DFT results

Fe4Pt3Ni2 [C2/m] by DFT-PBEsol -> net magnetic moment 1.48 μB per atom